Sr2SnSeS3 (Ama2, #40)
functional: r2SCAN meta-GGA
ε_elec from r2SCAN: 4.95

Li5AsO5 (C2/m, #12)
functional: r2SCAN meta-GGA
ε_elec from r2SCAN: 3.15

CuSbPoI2 (P3m1)
functional: r2SCAN meta-GGA
ε_elec from r2SCAN: 11.56

LaAgO2 (R-3m, #166)
functional: r2SCAN meta-GGA
ε_elec from r2SCAN: 5.21

barium tetrafluoroberyllate (BaBeF4) (I4_1/a, #88)
functional: r2SCAN meta-GGA
ε_elec from r2SCAN: 2.19

CaHfF6 (Fm-3m)
functional: r2SCAN meta-GGA
ε_elec from r2SCAN: 1.88

chalcopyrite zinc silicon arsenide
functional: r2SCAN meta-GGA
ε_elec from r2SCAN: 11.02
experimental value: electronic permittivity 10.308 (in the basal plane)

Cu2AlRhO4 (P2/m, #10)
functional: r2SCAN meta-GGA
ε_elec from r2SCAN: 7.05

BeTe (P63mc)
functional: r2SCAN meta-GGA
ε_elec from r2SCAN: 6.88
experimental value: BeTe (zinc blende, F-43m): electronic permittivity 7 (298 K, infrared reflection)

CaPtH6 (F-43m, #216)
functional: r2SCAN meta-GGA
ε_elec from r2SCAN: 3.53

Ba4ZrB9N9F12 (C2, #5)
functional: r2SCAN meta-GGA
ε_elec from r2SCAN: 2.88

Cu4TiS4 (P-43m)
functional: r2SCAN meta-GGA
ε_elec from r2SCAN: 8.90

PbLa2Se4 (I-42d, #122)
functional: r2SCAN meta-GGA
ε_elec from r2SCAN: 9.70

BaSrNH (R-3m, #166)
functional: r2SCAN meta-GGA
ε_elec from r2SCAN: 5.89

AlSeCl (P21/m)
functional: r2SCAN meta-GGA
ε_elec from r2SCAN: 3.63

RbNaTiO3 (C2/c, #15)
functional: r2SCAN meta-GGA
ε_elec from r2SCAN: 3.21

CsAlS2 (C2/c, #15)
functional: r2SCAN meta-GGA
ε_elec from r2SCAN: 3.25

SbOCl (P21/c)
functional: r2SCAN meta-GGA
ε_elec from r2SCAN: 4.34

Ba8HfSn7O24 (Pm-3m)
functional: r2SCAN meta-GGA
ε_elec from r2SCAN: 4.29

Ca5MgTi6O18 (P3, #143)
functional: r2SCAN meta-GGA
ε_elec from r2SCAN: 5.10

ZnGa2TiN4 (P2_1, #4)
functional: r2SCAN meta-GGA
ε_elec from r2SCAN: 6.29

Tl2MgI2Cl2 (I4/mmm)
functional: r2SCAN meta-GGA
ε_elec from r2SCAN: 4.69

Tl3TaSe4 (I-43m)
functional: r2SCAN meta-GGA
ε_elec from r2SCAN: 7.25

Na2LiGa3Te6 (I-42d, #122)
functional: r2SCAN meta-GGA
ε_elec from r2SCAN: 6.22

Cs2SeBr2Cl4 (I4/mmm, #139)
functional: r2SCAN meta-GGA
ε_elec from r2SCAN: 3.70

MgAl2Ge2O8 (Cmce, #64)
functional: r2SCAN meta-GGA
ε_elec from r2SCAN: 3.24

Li5Al3Si2P2 (P-4m2, #115)
functional: r2SCAN meta-GGA
ε_elec from r2SCAN: 9.49

AgZn2GaTe4 (I-42m, #121)
functional: r2SCAN meta-GGA
ε_elec from r2SCAN: 8.80

SrHfF6 (Cmme, #67)
functional: r2SCAN meta-GGA
ε_elec from r2SCAN: 2.35